Calculated properties

Formula  Symmetry  System  Functional  Remark  Result
CsCl-type ScAg  -  -  DFT (PBEsol)  -  bulk modulus 92 GPa
Sn4GeSi3  R3m  +6.75% shear strain between [1-100] and [0001]  HISS  -  energy relative to the unstrained cell 14.55 meV/atom; shear stress 2.577 GPa
tetragonal BeGaAlSe$_{4}$  I$\bar{4}$  -  TASK  doubtful  mean electron mass 0.42 electron masses
tetragonal Ta$_{3}$Tl  P4/mmm  at 1.5 GPa  PET-OMat-S (machine-learned potential)  -  lowest optical phonon at the zone centre (negative if imaginary) 107.8 cm⁻¹
tetragonal hafnium titanate  I4$_{1}$md  -  PET-OMat-S (machine-learned potential)  without LO-TO splitting  top optical phonon 780 cm⁻¹
tetragonal Zr$_{2}$MoRh  P4/mmm  -  r2SCAN meta-GGA  -  energy of formation -0.47 eV per atom
sodalite-type Sr$_{4}$Al$_{6}$O$_{12}$Te  -  -  r2SCAN meta-GGA  -  volume 18.0 Å³ per atom
orthorhombic BeZnSe$_{2}$  Pna2$_{1}$  -  B3LYP  -  calculated band gap 4.05 eV
monoclinic Ga$_{3}$AlN$_{2}$P$_{2}$  Cm  +1.5% uniaxial strain along [010], other dimensions held  AM05  -  calculated smallest direct gap 0.273 eV
tetragonal Ti$_{4}$WIn$_{3}$  P4/mmm  -  DFT (PBEsol)  -  density of states within about 0.2 eV of the Fermi level 0.815 states/eV per atom; shear modulus (Hill average) 52.94 GPa; Young's modulus (Hill average) 138.4 GPa; elastic constant C11 183.8 GPa; elastic constant C12 97.18 GPa; elastic constant C13 100.5 GPa
InAl4PAs4  Imm2  -  DFT (PBEsol)  -  energy of formation -0.40 eV per atom
tetragonal Ti$_{3}$Ta$_{3}$C$_{4}$N$_{2}$  P4mm  -  DFT (PBEsol)  -  bulk modulus 314 GPa
tetragonal LiNiBr$_{4}$  I$\bar{4}$  -  DFT (PBEsol)  not the ground state  lowest optical phonon at the zone centre (negative if imaginary) 31.06 cm⁻¹
Ca2MgSbBi  Cmc21  -  r2SCAN+D4  -  hole mass (harmonic mean over directions) 0.214 m_e
orthorhombic PtBiTe  Pmn2$_{1}$  +1.6% uniaxial strain along [001]  PET-OMAD-S (machine-learned potential)  -  energy relative to the unstrained cell 1.377 meV/atom; uniaxial stress, positive in tension 1.130 GPa
monoclinic Mg$_{2}$NbN$_{3}$  C2/c  -  DFT (PBEsol)  -  volume 12.2 Å³ per atom